Simulation summary

Rh(acac)(CO)<sub>2</sub>/O<sub>3</sub> thermal ALD process for Rh on Rh(111), doses: 10 Pa for 2 s then 100 Pa for 10 s, with 5 s purges, acac: acetylacetonate / a mean-field microkinetic model on rev-vdW-DF2 (worse than guessing on published processes) (remark: this model missed its lab check; the model has no sink for the precursor's carbon, so any that stays limits growth; self-limited growth) / net Rh growth per cycle (100 °C): 2.6 atoms/nm² / net Rh growth per cycle (200 °C): 4.6 atoms/nm²